Compound; Case; Functional; Remark; Band position (harmonic approximation) [cm-1]
clean 2×1-reconstructed Si(001) surface; "band of the twist of SiH2 bonded to two Si (mixed with the wag of SiH2 bonded to two Si; one mode per cell) at the reacting site after the step Si2H6(g) → Si2H5* + H* (at the two atoms of one dimer (bare Si and bare Si)), 2.4 nm² per periodic cell"; r2SCAN+rVV10; the product may have lower forms; 658